formula  space group  system  theory  result
Zr2InAl  P4/mmm  (110) surface, 8.6 Å film  PBEsol  WF 3.88 eV
TiVO4  Pmc2_1  -  r2SCAN  unit cell dimension a 3.701 Å; b 8.923 Å; unit-cell parameter c 5.800 Å